At the BEEF-vdW on rev-vdW-DF2 geometries level, an ordered monolayer of the phosphonic acid C7H9O3P (R-PO(OH)2 → RPO3H* + ½ H2, R = benzyl) on bare Co(0001) surface (3.81 molecules per nm², 2 per cell) (remark: not checked against measurements; uncertain by about 0.2 μB) shows a ΔM<sub>spin</sub> of the FM slab upon adsorption of -0.1 μB per molecule.